First-principles data

rearranged bare monoclinic HfO2(001) after adsorption of 8.5 HF/nm², A = 1.05 nm² per surface cell; r²SCAN+rVV10 (remark: a rebuilt layer, which a real surface needn't reach; from a provisional projection); pre-modification mean ICOHP of the back bonds to Hf that survive, at surface O that becomes bonded to 1 added H: -7.22 eV; average O-Hf back-bond ICOHP after surface modification (unbroken bonds, surface O with 1 added H): -4.91 eV